With PBEsol, we obtain for a neutral Na-site vacancy (site 1 of 2) in Na2YInI6 (sodium yttrium indium iodide) in R3, #146 (30-atom cell) (remark: doubtful: the moment doesn't fit the electron count, so bands are partly filled on this k-mesh) a net spin moment of the cell of 0.556 μB and a largest spin moment on one atom of 0.152 μB.